| formula | case | method | remark | F 1s core-level binding energy (CLBE, from the surface's pre-adsorption vacuum level, aligned to one measured peak) [eV] |
|---|---|---|---|---|
| hydroxylated monoclinic HfO2(001) surface (7.6 bridging OH/nm²) | F atom (bonded to C; F-C 1.34 Å; one of 3 alike) of intact adsorbed hexafluoroacetylacetone (enol), coverage 0.95 per nm² | HSE06 ΔSCF on r²SCAN+rVV10 geometries | its lab check passed, but had no case like this; at best metastable, as a reacted form is lower | 693.21 |
| bare TiO2 anatase (101) surface | F atom (bonded to C, and to Ti of the surface) of intact adsorbed octafluorocyclobutane, coverage 0.86 per nm² | HSE06 ΔSCF on r²SCAN+rVV10 geometries | its lab check passed, but had no case like this | 694.11 |